At the SevenNet-l3i5 (machine-learned potential) level, LaYFe2Ge2Si4 (space group Amm2) shows a volume of 17.1 Å³ per atom. According to DFT-r2SCAN, MgCuF4 (space group P21/c) (remark: doubtful: two programs disagree under PBEsol) has a mean distance to the nearest neighbour of 1.928 Å, a lattice constant a of 5.438 Å and a mean distance from the Cu site to its 4 nearest neighbours of 1.935 Å. At the DFT-PBEsol level, LaScAu2O6 (space group P2/m, No. 10) (remark: without LO-TO splitting) shows a highest zone-center phonon of 725 cm⁻¹. According to DFT-PBEsol, Hg5STe4 (space group Imm2, No. 44) has a shear modulus (Hill average) of 14.20 GPa, a Young's modulus (Hill average) of 38.45 GPa, a Poisson's ratio (Hill average) of 0.354, a longitudinal speed of sound in a polycrystal of 2.820 km/s, a transverse speed of sound in a polycrystal of 1.340 km/s and an elastic Debye temperature of 140.7 K. At the PET-OMat-S (machine-learned potential) level, CuGa3As2Te2 (space group P-4m2, No. 115) shows a formation energy of -0.30 eV per atom. At the EAM (force field) level, MoCu2 (space group C2/c, No. 15) shows a lowest optical phonon at the zone centre (negative if imaginary) of 86.44 cm⁻¹. At the PET-OMAD-S+D3(BJ) (machine-learned potential) level, SrBi2O4 (space group C2/m, No. 12) (remark: without LO-TO splitting) shows a highest zone-center phonon of 650 cm⁻¹. At the r2SCAN+rVV10 level, In6AlP4As3 (space group R3m, No. 160) shows a hole mass (harmonic mean over directions) of 0.166 m_e.